Calculated properties

Task: estimate the DFT (PBE) result for the (110) B2 RhY surface (9.6 Å thin film) (remark: doubtful: it includes the strain energy of another functional's geometry).
Answer: surface energy 1.22 J/m2